## cubic Al (Fm-3m), Sn solute–vacancy exchange jump into a neighboring Al site, jump vector (0, 0.5, 0.5) in fractional coordinates, jump length 2.83 Å
RPBE results
remark: not checked against measurements
energy barrier: 0.29 eV

## the gas-phase dissociation TeMe(CF3)⁻ → Te(CF3) + CH3⁻
ωB97M-V//ωB97X-D3(BJ) results
remark: not checked against measurements
dissociation energy at 0 K: 2.71 eV

## α-GaN, tantalum incorporated on the gallium sublattice, q = +2, without phonon-carrier scattering, orientational average
HSE06 (partly with r2SCAN force constants) + T-matrix and Boltzmann transport results
remark: the same calculation in r2SCAN missed its lab check on dopants that give free carriers; the defect's scattering is probably a little low; from a small supercell, whose images affect the defect strongly
threshold defect concentration (lowering the lattice thermal conductivity at 300 K by 10%): 5e+18 cm⁻³
threshold defect concentration (lowering the lattice thermal conductivity at 300 K by 50%): 6.8e+19 cm⁻³

## OH adsorbed on Ir(111) precovered with 1.9 (EtCp) per nm², 1.61 nm² cell
RPBE//rev-vdW-DF2 results
remark: the same calculation in rev-vdW-DF2 missed its lab check on clean surfaces; the clean surface's cell may differ in width
change in adsorption energy from the clean surface (positive if weaker): 0.10 eV

## dissociative electron ionisation of an isolated TaF(OH) molecule into TaF⁺, neutral OH and 2 outgoing electrons
CCSD(T)//ωB97X-D3(BJ) results
remark: not checked against measurements; a ground state's spin is unsure
thermochemical threshold energy at 0 K: 13.11 eV

## anatase TiO2 (I41/amd), magnesium–fluorine complex (Mg_{Ti}–F_{O}), in the q = -1 charge state
r2SCAN results
remark: such values missed their lab check
initial-state O 1s binding-energy shift from the perfect crystal (mean over 2 atoms 2.0 Å from the defect's centre): -0.29 eV
initial-state O 1s binding-energy shift from the perfect crystal (mean over 2 atoms 2.4 Å from the defect's centre): -0.45 eV
initial-state O 1s binding-energy shift from the perfect crystal (one atom 3.1 Å from the defect's centre): -0.47 eV
initial-state O 1s binding-energy shift from the perfect crystal (mean over 4 atoms 3.2 Å from the defect's centre): -0.05 eV
initial-state O 1s binding-energy shift from the perfect crystal (one atom 3.9 Å from the defect's centre): -0.12 eV

## tetragonal ZrO2 (P42/nmc), palladium incorporated on the zirconium sublattice
G0W0 from r2SCAN + r2SCAN relaxation energies results
remark: less sure for a partly filled d or f shell; the host's gap may be too narrow; not converged with the cell's size; not checked against measurements
transition level above valence band (+3/+2): 0.43 eV
transition level above valence band (+2/0): 1.53 eV
transition level above valence band (0/-2): 2.66 eV
transition level above valence band (-2/-3): 3.94 eV
transition level above valence band (-3/-4): 4.34 eV

## free-standing (011) slab of polar orthorhombic (Pca21) HfO2 with 4 cation layers, polar axis along c, 3 H2O adsorbed on each surface and 1 H⁺ transferred from the positive to the negative surface per 37 Å² cell
one-shot HSE06 on r2SCAN+rVV10 orbitals and geometries results
remark: not checked against measurements; some molecules are loosely bound and turn easily; sensitive to the arrangement of H; the k-mesh can miss a band edge
ionisation energy (polarization's positive face): 7.31 eV
ionisation energy (polarization's negative face): 7.45 eV
electron affinity (polarization's positive face): 1.04 eV
electron affinity (polarization's negative face): 1.18 eV
theoretical band gap (counting any surface states): 6.3 eV

## B(OEt)3 adsorbed on α-cristobalite SiO2(101) with 4.9 single silanols per nm², coverage 0.61 per nm², intact
r2SCAN+rVV10 results
net Bader charge on the adsorbate: 0.07 e
vacuum level shift on adsorption: -0.70 eV

## InGaZnO4 in a low-density amorphous state at 5.24 g/cm³, O atom (bonded to 2 In and 1 Zn at 1.97 to 2.16 Å), defect-free quenched configuration #2
LAK on r2SCAN geometries results
remark: such values missed their lab check; a learned potential made the glass
quadrupole coupling C_Q of ¹⁷O: -5.64 MHz

## amorphous In-Zn-O with In:Zn = 1:3, O atom (neighbours Zn at 1.93 Å (which has 4 O), Zn at 1.95 Å (3 O), Zn at 1.95 Å (3 O), In at 2.22 Å (5 O); 2.48 Å from the defect) at an O vacancy (charge +1; the missing O was bonded to 1 In and 3 Zn; nearest metals Zn at 2.0 Å, Zn at 2.2 Å, In at 2.4 Å, Zn at 2.8 Å and Zn at 3.4 Å)
HSE06 on r2SCAN geometries results
remark: a learned potential made the glass; it may ionize in a larger cell; this form is never the stable one in HSE06
net s spin on the atom (in its PAW sphere): 0.010 electrons
net p spin on the atom (in its PAW sphere): 0.053 electrons

## tetragonal La2BiO2 (I4/mmm), r²SCAN geometry
LAK + Boltzmann transport with a constant relaxation time results
remark: the same calculation in r2SCAN missed its lab check on Hall coefficients for a constant mean free path; so anisotropic that a polycrystal's value can lie far from the mean; numerically unsure, as it hardly conducts in one direction
ordinary weak-field Hall coefficient at 295 K (negative if electron-like) (field along a): 14.0 ×10⁻¹⁰ m³/C
ordinary weak-field Hall coefficient at 295 K (negative if electron-like) (field along c): 0.273 ×10⁻¹⁰ m³/C
ordinary weak-field Hall coefficient at 295 K (negative if electron-like) (averaged over directions): 9.40 ×10⁻¹⁰ m³/C

## the gas-phase reaction InCl2(Me-amd) → InCl(Me-amd) + Cl, Me-amd: N,N'-dimethylacetamidinato
a collision-limit estimate on ωB97M(2)//PBE0-D3(BJ) results
remark: not checked against measurements
log10 of an upper bound on the high-pressure rate constant in s⁻¹ (200 °C): -26.7
log10 of an upper bound on the high-pressure rate constant in s⁻¹ (300 °C): -19.0
log10 of an upper bound on the high-pressure rate constant in s⁻¹ (400 °C): -13.6

## NMe3 adsorbed on Si(100)-(2×1), with one Cl on each dimer atom, molecularly adsorbed at 0.85 per nm²
r2SCAN+rVV10 results
deformation energy of the surface: 0.01 eV
deformation energy of the adsorbate: 0.00 eV
interaction energy of the deformed adsorbate and surface: -0.29 eV
nonlocal dispersion term of the adsorption energy: -0.18 eV

## β-Ga2O3 (C2/m), nickel incorporated on the gallium sublattice, Ga site with 6 O ligands, mean bond length 2.00 Å, net spin moment 1 μB when the charge is 0 and 2 μB when it is -1
HSE06 results
transition level above valence band (0/-1): 1.77 eV
transition level below conduction band (0/-1): 2.44 eV

## Sc at the Σ11 (113) symmetric tilt boundary about [1-10] in fcc Cu, dopant on Cu site, 3.14 dopant atoms/nm²
r2SCAN results
shortest Sc-Cu distance: 2.59 Å
Bader charge of the Sc solute: 1.55 e
expansion normal to the boundary, relative to the clean one: 0.20 Å

## triclinic HfZrO4 (P-1), nitrogen in an interstitial position, chemically ordered alloy, growth conditions giving the lowest formation energy, Δμ(N) = -1.03 eV with respect to elemental N
r2SCAN with HSE06 band edges results
remark: a lower state may be missing; not checked against measurements
formation energy with Fermi level at valence band top (charge +3): 0.43 eV
formation energy with Fermi level at valence band top (charge +2): 1.36 eV
formation energy with Fermi level at valence band top (charge +1): 3.19 eV
formation energy with Fermi level at valence band top (charge 0): 5.63 eV
formation energy with Fermi level at valence band top (charge -1): 8.04 eV
formation energy with Fermi level at valence band top (charge -2): 12.22 eV

## Si-N bond breaking by H2O (aqueous, Si3N4 cluster model Si(NH2)2F-NHSiH3), associative pathway in pure water, 6 extra explicit H2O
r2SCAN-D4/SMD//B3LYP-D4 results
remark: this method missed its lab check; in ωB97M-V/SMD it lies below a neighboring minimum, so is no barrier from that side
Gibbs energy of the second transition state relative to the separated reactants (H transfer, 25 °C): 34.0 kJ/mol
Gibbs energy of the third transition state relative to the separated reactants (2 H transfers, 25 °C): 30.6 kJ/mol
Gibbs energy of the fifth transition state relative to the separated reactants (H transfer, 25 °C): -1.7 kJ/mol

## one Sn atom replacing one Si atom 4.1 Å under the Si-terminated (10-12) face of NbSi2
RPBE on rescaled rev-vdW-DF2 geometries results
remark: the same calculation in rev-vdW-DF2 missed its lab check on pure metals
substitution energy (Sn taken from solid α-Sn, Si returned to solid Si): 1.62 eV

## amorphous 1:1:2 indium-gallium-zinc oxide, H atom (of a hydroxyl; nearest O at 0.972 and 2.28 Å; its O has Zn at 2.05 Å (which has 5 O), In at 2.24 Å (6 O), Zn at 2.24 Å (4 O)) at interstitial H (charge -1; as a hydroxyl; nearest metals Zn at 2.5 Å, In at 2.6 Å, Zn at 2.6 Å, Zn at 2.9 Å and Zn at 3.0 Å)
LAK on r2SCAN geometries results
remark: such values missed their lab check, which had only other elements; a learned potential made the glass; it may ionize in a larger cell; metals trap two of the electrons, and in HSE06 such forms are almost never as stable as charge +1; includes a lasting rearrangement of the glass
quadrupole coupling C_Q of ²H: 0.288 MHz
field-gradient asymmetry η: 0.01

## α-Al2O3 (R-3c), vanadium incorporated on the aluminum sublattice
DD-RSH-CAM results
distance from the V atom to its nearest neighbour, O (charge -1): 2.02 Å
displacement of the V atom from the lattice site (charge -1): 0.01 Å

## hexagonal TaSi2 (P6222), boron incorporated on the silicon sublattice
PBEsol + defect scattering theory results
remark: not checked against measurements
residual resistivity in the dilute limit (averaged over directions): 4.91 μΩ cm per at.%

## substitutional Ta on the W site in amorphous W2N, mean across local environments, one per site
r2SCAN results
remark: not checked against measurements; a learned potential made the glass; some hops don't start from their lowest state; sites were chosen for an easy hop of the host's atom
barrier to hop into a neighbouring W vacancy: 1.23 eV

## water-induced Ge–Si bond scission in aqueous Ge(SiH3)2(OH)-SiH3 (a molecular model of SiGe), competing direct path, no adduct formed, not the lowest path found, 3 extra explicit waters, pure water
r2SCAN-D4/SMD//B3LYP-D4 results
remark: this method missed its lab check; ωB97M-V's barriers for Ge and SiGe are far above those from measured etch rates
Gibbs energy barrier at 25 °C (largest rise from the reactants or any minimum reached first): 160.0 kJ/mol

## gaseous sulfur hexafluoride (SF6), S atom (bonded to 6 F), isolated gas-phase molecule
RPBE ΔSCF on r2SCAN+rVV10 geometries results
core-level S 2p3/2 binding energy (from the vacuum level, calibrated to one measured line): 179.56 eV
core-level S 2p3/2 binding-energy shift (relative to S bonded to 2 H in gaseous H2S): 9.36 eV

## Ge-doped polar orthorhombic ZrO2 (Pca2₁) with Ge on 6.25% of cation sites, (001)-oriented film at -3% epitaxial strain, biaxial, one Zr30Ge2O64 special quasirandom structure, uniform switching in which polar layers become spacers and vice versa
r2SCAN+rVV10 results
remark: not checked against measurements
switching barrier: 25.6 meV per formula unit
energy of the reversed state relative to the start, with the dopants left in place: 0.0 meV per formula unit
spontaneous polarization (half the charge switched along c): 55.2 μC/cm²

## Hf2Si2O5N2 in non-crystalline form, reaction Si-O + H2O → Si-OH + H-O of one molecule with one Si-O bond, local geometry of one site picked for low-energy transition and final states: 1.62 Å bond from the attacked Si (3 O and 1 N ligands) to the leaving O (bound to 2 Si, 132° apart)
rev-vdW-DF2 on r2SCAN+rVV10 geometries results
remark: barely checked against measurements; a learned potential made the glass; other bonds change too; probably about 0.2 eV too low, to judge by coupled cluster on molecules; the search is unsure in glasses with a metal; includes the molecule's move from another atom, where it may react more easily
activation barrier (from the molecule's lowest state beside the bond): 1.52 eV

## CH3CH2C(O)CCCHCHC adsorbate on Mo(321)
rev-vdW-DF2 results
remark: this method missed its lab check
formation energy (against CH4(g), H2O(g) and H2(g)): 5.02 eV

## an O vacancy near the interface of HfO2 on Si(001), 6.5 Å into the amorphous HfO2 from interface 1, the upper (001) face of Si against HfO2, at a site bonded to 3 Hf, Fermi level at the VBM of Si, against O2 molecules
HISS results
remark: one site in one model; a lower structure may be missing; not checked against measurements
formation energy (charge +2): 3.64 eV

## amorphous 3:1:1 indium-gallium-zinc oxide, H atom (neighbours Zn at 1.86 Å (which has 4 O), In at 1.97 Å (4 O); nearest O at 2.81 and 2.84 Å) at an O vacancy holding one H (charge +1; as H on metal; the missing O was bonded to 2 In and 2 Zn; nearest metals Zn at 1.8 Å, In at 2.2 Å, Zn at 2.6 Å, In at 3.1 Å and Ga at 3.1 Å)
r2SCAN results
remark: such values missed their lab check, which had only other elements; a learned potential made the glass
quadrupole coupling C_Q of ²H: 0.046 MHz
field-gradient asymmetry η: 0.07

## NaCl-type HgTe, r²SCAN geometry
LAK + Boltzmann transport with a constant mean free path results
remark: the same calculation in r2SCAN missed its lab check; without dispersion, so weakly bound layers or chains may lie too far apart; the lattice has imaginary phonons at 295 K in one or more functionals; the mean Hall coefficient's sign depends on the scattering that is assumed
ordinary weak-field Hall coefficient at 295 K (negative if electron-like): 1.94 ×10⁻¹⁰ m³/C

## gas-phase reaction AlH2F → AlH2 + F
ωB97M(2)//PBE0-D3(BJ) results
remark: not checked against measurements
bond dissociation enthalpy at 298 K: 658.9 kJ/mol